Computed values

Within DFT (PBEsol), Y4Sc3 (I4/mmm) (remark: without LO-TO splitting) is found to have a highest zone-center phonon frequency of 185 cm⁻¹. Within HISS, Rh2Pd2SbAs (P4mm) is found to have a volume of 16.2 Å³ per atom. Within PBE0-1/3+SOC, Cd2Hg2STe3 (P3m1) (+1% biaxial strain in the (0001) plane, other dimensions held) is found to have a calculated band gap of 1.07 eV. Within vdW-DF-cx, PtN2O2 (R-3m) is found to have a volume of 13.4 Å³ per atom. LaTaO4 (Pbca) (+2.4% biaxial strain in the (001) plane) was studied in DD-r²SCANH, where its calculated smallest direct gap equals 5.197 eV. ZrTaV₂O₆ (No. 146) was studied in BEEF-vdW, where its calculated band gap equals 0.00 eV. MnRuSi₂ (No. 4) was studied in DFT (PBEsol), where its formation energy equals -0.61 eV per atom. Within DFT (PBEsol), ordered Hf₀.₅Ti₀.₅ZrO (No. 6) (ordered Pm structure with 62% unlike-atom pairs) is found to have a volume of 14.6 Å³ per atom. Within DFT (PBEsol), ZrFeCo₄ (No. 216) (biaxially strained by -2.4% in the (001) plane) is found to have a net magnetic moment of 1.22 μB per atom. Within DFT (r2SCAN), V₄W₄Sn (No. 44) (external pressure of 8 GPa) is found to have a longest distance from Sn to its first shell of neighbours of 3.249 Å and a change in volume of -3.321 %. ordered Y₂Se₀.₅Te₂.₅ (No. 12) was studied in DFT (r2SCAN) (remark: without LO-TO splitting), where its highest zone-center phonon frequency equals 206 cm⁻¹. Within PET-OMat-S (machine-learned potential), RbInTe (No. 63) is found to have a lowest optical phonon at the zone centre (negative if imaginary) of 38.77 cm⁻¹.